Calculated properties

ordered Sc0.5In0.5N(10-10) surface [R-3m, #166], slab thickness = 5.6 Å | WC (remark: doubtful: it includes the strain energy of another functional's geometry) | surface energy per unit area 2.7 J/m2